DFT results

According to DFT-PBEsol, La1 O3 Y1 (P3m1) (at 6 GPa) has a volume of 14 Å³ per atom. At the PET-OMAD-S (machine-learned potential) level, cooperite (PtS) (at 5 GPa) shows a shear modulus (Hill average) of 22.96 GPa, a Young's modulus (Hill average) of 65.57 GPa, an elastic constant C11 of 192.0 GPa, an elastic constant C12 of 78.21 GPa, an elastic constant C13 of 165.4 GPa and an elastic constant C33 of 361.4 GPa.